First-principles data

According to WC, Ga2AsSb in No. 25 (lattice parameters set to Al2AsSb values) has a density of electronic states g(E) within roughly 0.2 eV on either side of the Fermi level of 0.375 states/eV per atom.
At the r2SCAN level, LaPb2NbO6 in No. 123 shows an average volume per atom of 16 Å^3/atom.
According to PBE, cesium silver antimony chloride double perovskite in No. 225 has a reciprocal of the direction-averaged inverse hole effective mass of 0.440 m_e.
At the PBE level, TiWAg2S4 in No. 156 (under an applied pressure of 1 GPa) shows a unit cell dimension a of 3.241 Å, a unit-cell parameter c of 15.74 Å, a ρ of 6.676 g/cm3 and a mean distance to the closest neighbouring atom of 2.444 Å.